crystal  space group  system  functional  remark  result
NaCl-type magnesium selenide  -  vanadium-for-Mg substitution, 1 in 16  PBEsol+SOC  -  total spin magnetic moment of the cell 3 Bohr magnetons; maximum atom-resolved spin moment 2.553 Bohr magnetons; magnitude of the largest atomic orbital magnetic moment 0.022 Bohr magnetons
CsO3RbSn2  R-3m, rhombohedral  neutral Sn vacancy defect (Vac_Sn), 28-atom cell  PBEsol  doubtful  total spin magnetic moment of the cell 0.489 Bohr magnetons; maximum atom-resolved spin moment 0.034 Bohr magnetons